Formula, Space group, Method, Result
orthorhombic potassium sodium tin phosphide (K3Na2SnP3), Cmce, r2SCAN+rVV10, elastic stiffness constant C11 50.1 GPa; elastic stiffness constant C12 10.9 GPa; elastic stiffness constant C13 16.8 GPa; elastic stiffness constant C22 46.8 GPa; elastic stiffness constant C23 17.8 GPa; elastic stiffness constant C33 45.9 GPa
Mg4IrGa, I4/mcm, DFT (r2SCAN), volume-normalized absorption cross section of a small nanosphere in water (400–700 nm) 23 μm²/μm³; volume-normalized absorption cross section of a small nanosphere in water (700–1350 nm) 4.4 μm²/μm³